| Crystal | System | Theory | Mean coordination bond length ⟨Hf–O(phosphoryl)⟩ [angstrom] | d_avg(Hf–OH₂) [angstrom] | Number of solute–H···OH₂ hydrogen bonds to the outer waters | Number of H-bonds accepted from outer-shell waters |
|---|---|---|---|---|---|---|
| aqueous [Hf(HPO4)(H2O)6]²⁺ | dodecahedral, singlet, ligand bound by 2 phosphoryl O, protonated at phosphoryl O; ligand, in any protonation state: phosphate | B3LYP-D4/C-PCM with 12 explicit outer waters | 2.188 | 2.241 | 13 | 4 |